Computed values

compound, space group, functional, result
Ni2GdSi2, "I4/mmm, no. 139", r2SCAN meta-GGA, E_f -0.8 eV per atom
PuFr2F6, "P-3m1, no. 164", r2SCAN meta-GGA, electron DOS mass mde 25 m_0; effective DOS Nc (T = 300 K) 3.2e+21 cm^-3; spacing of the two lowest conduction bands in the spin channel of the CBM 0.20 eV; separation between the spin-up and spin-down conduction band minima 0.95 eV; hole DOS effective mass 28 m_0; NV (300 K) 3.8e+21 cm^-3